Relaxed structures from a DFT study of the aqueous cleavage of the Si-O bond of Si(OH)3-OSiH3 (a cluster model of SiO2) by HF with H3PO4; 3 further explicit waters, its parts already together

They can include metastable forms and fragments. Learned potentials proposed many of the starting structures.

An intermediate (1 F, 16 H, 11 O, 1 P and 2 Si atoms, singlet), relaxed in B3LYP-D4 in a continuum of water:
31
pbc="F F F"
O -0.559 1.502 1.84
Si 0.223 2.235 0.583
O 1.618 1.482 0.02
O -0.485 3.45 -0.293
O -0.708 1.104 -0.671
Si -1.717 1.58 -1.946
F 1.079 3.269 1.598
O 1.117 -3.387 -0.538
P 0.857 -2.003 0.121
O 2.037 -1.072 -0.342
O -0.468 -1.384 -0.228
O 1.011 -2.329 1.636
O 0.881 -3.535 -3.099
O -2.38 -0.484 1.563
O 0.871 -0.361 3.256
H -1.296 0.861 1.664
H 1.871 -0.08 -0.235
H -0.274 4.353 -0.017
H -0.955 2.368 -2.932
H -2.156 0.299 -2.544
H -2.882 2.321 -1.426
H 2.429 1.817 0.434
H 1.015 -3.427 -1.554
H -1.809 -0.991 0.945
H -0.6 0.093 -0.527
H 1.385 -2.832 -3.541
H -0.038 -3.396 -3.381
H -3.182 -0.285 1.057
H 1.754 -0.023 3.471
H 0.957 -1.527 2.285
H 0.403 0.384 2.802

The products' complex (1 F, 16 H, 11 O, 1 P and 2 Si atoms, singlet), relaxed in B3LYP-D4 in a continuum of water:
31
pbc="F F F"
O -0.886 1.769 -1.224
Si -1.78 2.255 0.042
O -3.258 2.51 -0.568
O -1.839 1.218 1.284
O 1.706 -0.785 0.879
Si 2.996 -1.769 1.269
F -1.148 3.633 0.59
O 1.098 -1.026 -2.608
P -0.328 -1.585 -2.246
O -1.407 -0.478 -2.569
O -0.293 -1.731 -0.674
O -0.618 -2.825 -2.991
O 0.312 0.772 2.675
O 1.665 1.105 -1.11
O -2.444 -1.397 0.631
H 0.1 1.63 -1.136
H -1.277 0.391 -2.092
H -1.011 1.076 1.851
H 3.689 -2.22 0.038
H 3.898 -0.939 2.095
H 2.532 -2.952 2.033
H -4.012 2.654 0.024
H 1.379 -0.197 -2.118
H 1.863 0.617 -0.278
H 0.976 -1.173 0.331
H 0.878 0.238 2.069
H 0.817 1.581 2.853
H 2.404 1.711 -1.273
H -2.501 -1.957 1.421
H -2.324 -0.476 0.963
H -1.187 -1.65 -0.159

The reactants' complex (1 F, 16 H, 11 O, 1 P and 2 Si atoms, singlet), relaxed in B3LYP-D4 in a continuum of water:
31
pbc="F F F"
O 2.558 -0.133 2.183
Si 1.503 -0.408 0.969
O 0.055 -0.903 1.459
O 2.138 -1.576 0.002
O 1.311 0.972 0.082
Si 1.941 2.519 0.006
F 0.508 1.827 2.903
O -0.724 0.861 -1.687
P -2.025 0.04 -1.349
O -3.035 0.455 -2.494
O -2.634 0.342 -0.033
O -1.689 -1.473 -1.549
O -1.611 2.125 1.736
O -1.198 -3.104 0.7
O 0.629 -2.148 -2.273
H 2.284 0.537 2.832
H -0.364 -1.773 1.205
H 3.061 -1.504 -0.287
H 0.83 3.477 0.179
H 2.546 2.687 -1.335
H 2.965 2.696 1.057
H -0.735 -1.734 -1.885
H 0.002 0.845 -1.008
H -2.777 0.2 -3.398
H -1.923 1.436 1.093
H -1.569 2.95 1.228
H -0.363 1.916 2.402
H -1.615 -2.682 -0.079
H -1.932 -3.325 1.294
H 1.212 -2.024 -1.488
H 0.653 -3.098 -2.467
